tetragonal MgCu3Au4 [I4/mmm, No. 139], neutral Cu vacancy by r2SCAN meta-GGA -> net moment change per monovacancy (ΔM_vac) 0.00 μB
monoclinic Mg3Ni3MnO8 [C2/m, No. 12], neutral Ni vacancy by r2SCAN+U -> net moment change per monovacancy (ΔM_vac) 0.00 μB
CaHf3N4 [Pm-3m], neutral N vacancy by r2SCAN meta-GGA -> net moment change per monovacancy (ΔM_vac) 0.00 μB
monoclinic Sc6Bi5Te [C2/m, No. 12], neutral Te vacancy by r2SCAN+rVV10 -> net moment change per monovacancy (ΔM_vac) 0.00 μB
monoclinic Ca2LaRuO6 [Pc, No. 7], neutral O vacancy by r2SCAN meta-GGA -> net moment change per monovacancy (ΔM_vac) 1.99 μB
InAlSe2 [I4/mcm], neutral In vacancy by r2SCAN meta-GGA -> net moment change per monovacancy (ΔM_vac) 0.00 μB
NaSbSe2 [R-3m], neutral Se vacancy by r2SCAN+rVV10 -> net moment change per monovacancy (ΔM_vac) 0.00 μB
VSiO3 [C2/c], neutral O vacancy by r2SCAN meta-GGA -> net moment change per monovacancy (ΔM_vac) 0.00 μB
ScGa3N4 [Cm], neutral N vacancy by r2SCAN meta-GGA -> net moment change per monovacancy (ΔM_vac) 1 μB
monoclinic magnesium wolframate (MgWO4) [C2/m, No. 12], neutral W vacancy by r2SCAN meta-GGA -> net moment change per monovacancy (ΔM_vac) 0.00 μB
orthorhombic MgGa2SiN4 [Pmn2_1, No. 31], neutral N vacancy by r2SCAN meta-GGA -> net moment change per monovacancy (ΔM_vac) 1 μB
Ag2HgSnTe4 [I-4], neutral Te vacancy by r2SCAN+rVV10 -> net moment change per monovacancy (ΔM_vac) 0.00 μB
CdPd3S4 [P42/m], neutral Pd vacancy by r2SCAN+rVV10 -> net moment change per monovacancy (ΔM_vac) 0.00 μB
ilmenite-type ZnGeO3 [R-3], neutral Zn vacancy by r2SCAN meta-GGA -> net moment change per monovacancy (ΔM_vac) 1.88 μB
tetragonal LaPdIn5 [P4/mmm, No. 123], neutral In vacancy by r2SCAN meta-GGA -> net moment change per monovacancy (ΔM_vac) 0.00 μB
triclinic Sr16Mn8O29 [P1, No. 1], neutral Mn vacancy by r2SCAN+U -> net moment change per monovacancy (ΔM_vac) 5 μB
MnNiAl2 [P4/mmm], neutral Mn vacancy by r2SCAN meta-GGA -> net moment change per monovacancy (ΔM_vac) -2.7 μB
monoclinic Cu2MgIn2S5 [Cm, No. 8], neutral S vacancy by r2SCAN meta-GGA -> net moment change per monovacancy (ΔM_vac) 0.00 μB
orthorhombic HfGeSe3 [Pnma, No. 62], neutral Se vacancy by r2SCAN+rVV10 -> net moment change per monovacancy (ΔM_vac) 0.00 μB
tetragonal BaAgIn3 [I4mm, No. 107], neutral In vacancy by r2SCAN meta-GGA -> net moment change per monovacancy (ΔM_vac) 0.00 μB
rhombohedral Sc4ZrN4 [R-3m, No. 166], neutral N vacancy by r2SCAN meta-GGA -> net moment change per monovacancy (ΔM_vac) 0.00 μB
orthorhombic Y2AlTe [Cmcm, No. 63], neutral Te vacancy by r2SCAN+rVV10 -> net moment change per monovacancy (ΔM_vac) 0.00 μB
orthorhombic ScPd2Si [Pnma, No. 62], neutral Pd vacancy by r2SCAN meta-GGA -> net moment change per monovacancy (ΔM_vac) 0.00 μB
tetragonal In4SbTe3 [I4/mmm, No. 139], neutral In vacancy by r2SCAN+rVV10 -> net moment change per monovacancy (ΔM_vac) 0.00 μB